Calculated properties

formula, space group, case, functional, remark, result
"bare θ-TaN(0001), ending in Ta", -, "surface Ta atom (bonded to H and 3 N; level with the adsorbate-free surface's top heavy atom) beside reacted MeOH (split into CH3O (on Ta) and H (on Ta)), adsorption density 1.12 nm⁻²", r2SCAN on r2SCAN+rVV10 geometries, "the surface is metastable, as it has a lower form; other products may be lower", "ground-state Bader charge of Ta 0.97 e; Bader charge on Ta in the core-hole state, including the charge of the hole 0.33 e"
TiSi (titanium monosilicide), Pnma, "interstitial tantalum (Ta(i)) diffusion, b < c < a", r2SCAN meta-GGA, -, Bader charge of Ta in the lowest-energy configuration 0.58 e; local magnetic moment on Ta in the most stable configuration 0.04 Bohr magnetons; relaxation volume in the lowest-energy state 26.4 Å3; shortest Ta-Si distance in the lowest-energy state 2.49 angstrom; shortest Ta-Ti distance in the lowest-energy state 2.58 angstrom